Computed values

We ran HISS+SOC on the double perovskite Ba$_{2}$CaTeO$_{6}$(1 1 0) surface (thickness t = 11.8 Å) and found that its ionization energy is 6.95 eV.
We ran r²SCAN on Ca$_{4}$PdAg (No. 124) and found that its density of states within about 0.4 eV of the Fermi energy is 0.633 states/eV per atom.
We ran HSE on CsLuTe2 (P63/mmc) and found that its cell volume per atom is 38.4 A^3/atom.
We ran optB86b-vdW on the neutral tantalum vacancy (VTa) (site 2 of 3) in Ta$_{7}$Nb$_{9}$ (No. 221) (cell size N$_{atoms}$ = 32) and found that its density of states within about 0.4 eV of the Fermi energy is 1.230 states/eV per atom.